MgZnO₂ (P3m1) by DFT (PBEsol) => incompressibility 131 GPa
MgZn3S4 (Cm) by DFT (PBE) => heat of formation -0.95 eV/atom